Calculated properties

gaseous As4 (name: tetraarsenic) was studied in ωB97X-D3(BJ), where its Hirshfeld partial charge on each arsenic atom equals 0.00 e.